Calculated properties

compound; space group; method; result
CrNpSe₄; P2/m; HSE06; calculated Eg (monolayer) 1.24 eV
Pb(111) on KBr(001) (rock salt structure); -; r²SCAN+rVV10; separation between the metal and substrate slabs 3.60 Å
SrLaAuS3; Cmcm; r²SCAN + SOC; intrinsic thermopower at 900 K -734 uV/K
Cu(O₂)F₂; C2/m; r²SCAN+rVV10; EFG asymmetry (F) 0.55